Simulation summary

* TlCuThTeSe2 (Cmcm): r²SCAN+rVV10 calculated band-gap energy 1.70 eV